Computed values

When the Si-Si bond-breaking attack of OH⁻(aq) on the Si(SiH3)2(OH)-SiH3 cluster model of silicon (4 further explicit waters, etchant at 1 mol/L, associative path) is calculated with r²SCAN-D4/SMD//B3LYP-D4 (remark: this method missed its lab check), the Gibbs energy barrier at 25 °C (largest rise from the reactants or any minimum reached first) is 56.5 kJ/mol and the log10 of the Eyring rate per bond in s⁻¹ (25 °C, 1 mol/L of etchant) is 2.9.